Crystal  Space group  Theory  Net moment [μB/atom]
hexagonal Y$_{3}$MnGaS$_{7}$  P6$_{3}$, No. 173  r2SCAN meta-GGA  0.00